DFT results

Task: estimate the DFT-PBEsol result for hexagonal BaRh3B2 [No. 191].
Answer: density of states within about 0.4 eV of the Fermi level 0.305 states/eV per atom

Task: estimate the DFT-r2SCAN result for NbNi [P4/mmm].
Answer: formation energy -0.13 eV per atom
As measured, NbNi (phase not stated) has a formation enthalpy of -45.2 kJ/mol.

Q: What does rev-vdW-DF2 give for a two-dimensional structure of 4H-gallium(II) selenide (1 layer)?
A: The formation energy is -0.52 eV per atom.

Q: What does optPBE-vdW give for Zr6MnPb2 [P-62m]?
A: The volume is 22.3 Å³ per atom.

Q: What does DFT-PBEsol give for a (11-20)-oriented surface of trigonal CsPbTlBr6 [No. 149] (11.3 Å film)?
A: The electron affinity is 4.88 eV.

Task: estimate the WC result for triclinic Pb8STe7 [No. 2].
Answer: calculated widest gap near the Fermi level 0.643 eV and calculated gap between filled and empty levels 0.643 eV

Q: What does DFT-HSE06 give for a (11-20)-oriented surface of rhombohedral CuGePS [No. 160] (3.7 Å film)?
A: The calculated smallest direct gap is 2.117 eV.

Q: What does optB88-vdW give for a (11-20)-oriented surface of rhombohedral lutetium sesquitelluride [No. 148] (3.7 Å film)?
A: The electron affinity is 4.18 eV.

Task: estimate the DFT-r2SCAN result for Cu substituting for Ni in CaNiN [P42/mmc] (1 in 8).
Answer: substitution energy 0.43 eV

Q: What does optPBE-vdW give for the point defect V_S (q = 0) (site 6 of 9) in a sheet of W2Mo3S9Se (30-atom cell) (remark: doubtful)?
A: The electron affinity is 4.78 eV.

Task: estimate the DFT-HSE06 result for the point defect Ni_Cu in cubic CoCuAl2 [No. 225] (1 in 8).
Answer: substitution energy -1.20 eV

Q: What does DFT-HSE06 give for a (11-20)-oriented surface of rhombohedral In3Al2P4Sb [No. 160] (8.3 Å film)?
A: The electron affinity is 3.82 eV.

Q: What does BLYP give for the point defect V_Al (q = 0) in tetragonal YTaAl [No. 129] (24-atom cell)?
A: The density of states within about 0.4 eV of the Fermi level is 1.030 states/eV per atom.

Q: What does DFT-r2SCAN give for the point defect Sn_Al (site 1 of 2) in D022 niobium trialuminide (1 in 27)?
A: The density of states within about 0.4 eV of the Fermi level is 0.152 states/eV per atom.

Task: estimate the HISS result for a substitutional K impurity at the Ti site in C54-titanium disilicide (6.25% K-doped).
Answer: density of states within about 0.4 eV of the Fermi level 0.256 states/eV per atom

Q: What does DFT-PBEsol give for rhombohedral KHfS2 [No. 166]?
A: The density of states within about 0.4 eV of the Fermi level is 0.349 states/eV per atom.

Task: estimate the DFT-PBEsol result for cubic Hf4AuS8 [No. 216].
Answer: volume 21.6 Å³ per atom

Q: What does DFT-r2SCAN give for a (10-11)-oriented surface of rhombohedral MgFe6Ge4 [No. 166] (12.6 Å film)?
A: The calculated band gap is 0.00 eV.

Task: estimate the mBEEF result for W substituting for Cr in Cr3C2 [R-3c] (1 in 24).
Answer: density of states within about 0.4 eV of the Fermi level 0.985 states/eV per atom

Task: estimate the DFT-r2SCAN result for a (110)-oriented surface of tetragonal TaNb4Mn5 [No. 123] (8.6 Å film).
Answer: surface energy 2.46 J/m²

Q: What does DFT-HSE06 give for Fr3TeSe [P3]?
A: The calculated widest gap near the Fermi level is 1.817 eV and the calculated gap between filled and empty levels is 1.817 eV.

Task: estimate the rev-vdW-DF2 result for the point defect Ga_Zn in rhombohedral ZnAlPS [No. 160] (1 in 16) (remark: doubtful: it includes the strain energy of another functional's geometry).
Answer: substitution energy 1.55 eV

Q: What does DFT-r2SCAN give for a (10-11)-oriented surface of rhombohedral RuIr4 [No. 166] (7.0 Å film)?
A: The work function is 5.21 eV.

Q: What does r²SCAN+D3(BJ) give for a two-dimensional structure of orthorhombic HBiSe2O6 [No. 36] (3 layers) (remark: doubtful: the cell may not be fully relaxed)?
A: The cleavage energy is 0.19 J/m².